Calculated properties

According to GGA-PBEsol, Ge4 Pt3 Zr1 (space group Pm) has a formation energy of -0.5 eV per atom.

At the HSE06 level, CdHgZn2Se4 (space group Pm) shows a formation energy of -0.7 eV per atom.

At the LDA level, Al2 Mo1 Ta2 W3 (space group Pm) (remark: doubtful: it includes the strain energy of another functional's geometry) shows a formation energy of -0.1 eV per atom.

At the r²SCAN level, Au1 Cu1 Y2 (space group Pmc21) shows a formation energy of -0.6 eV per atom.

At the GGA-PBEsol level, Co1 Ni1 Ru4 Ta2 (space group P4/mmm) shows a formation energy of -0.2 eV per atom.

At the PET-OMat-S (machine-learned potential) level, Ge2 Ir1 Ni2 W1 (space group P4mm) shows a formation energy of 0.0 eV per atom.

According to HSE06, Ba1 Rh2 Sn1 (space group Pmmn) has a formation energy of -0.6 eV per atom.

At the SevenNet-l3i5 (machine-learned potential) level, MgLa2HfO6 (space group R-3) shows a formation energy of -3.4 eV per atom.

According to GGA-PBEsol, Cr2 Hf1 N5 Nb2 (space group Imm2) has a formation energy of -1.0 eV per atom.

According to LDA, AuAlSTe (space group I212121) (remark: doubtful: it includes the strain energy of another functional's geometry) has a formation energy of -0.4 eV per atom.

According to SOGGA, Pb2SnMgTe4 (space group C2/m) (remark: doubtful: it includes the strain energy of another functional's geometry) has a formation energy of -0.4 eV per atom.

At the MACE-MPA-0 (machine-learned potential) level, Al2 O1 Sr6 (space group Fm-3m) shows a formation energy of -0.6 eV per atom.